Computed values

formula, space group, case, functional, remark, result
MoSnCdO6, P312, "neutral H interstitial (H_i), 27-atom cell, from the pure elements", r2SCAN meta-GGA, doubtful: it includes the strain energy of another functional's geometry, defect formation enthalpy ΔH_f -0.88 eV
ZnSnTe2, R3m, "2D form, 1 layer", MACE-MPA-0+D3(BJ) (machine-learned potential), -, ΔE_f -0.12 eV per atom
InAlO3(11-20) surface, R3c, 10.3 Å film, GGA-PBEsol, -, surface energy σ 1.40 J m⁻²
thortveitite-type Mg2P2O7(110) surface, -, 15.0 Å film, GGA-PBE, doubtful: it includes the strain energy of another functional's geometry, surface energy σ 0.40 J m⁻²
Pb5Se2Te3(010) surface, C2/m, 9.5 Å film, revPBE, doubtful: it includes the strain energy of another functional's geometry, surface energy σ 0.19 J m⁻²
GaAl2PAs2(100) surface, Imm2, 7.9 Å film, GGA-PBEsol, -, average nearest-neighbor distance ⟨d_NN⟩ 2.390 angstrom; film thickness (nucleus to nucleus) 6.492 angstrom; min. internuclear distance 2.327 angstrom
1T-PtSe2, -, "2D form, 2 layers", GGA-PBEsol, -, ionization potential 4.75 eV
MnP-type PdSi, Pnma, "(010) surface, 5.2 Å film", DFT-LDA, doubtful, DOS near E_F (about ±0.2 eV) 0.372 states/eV per atom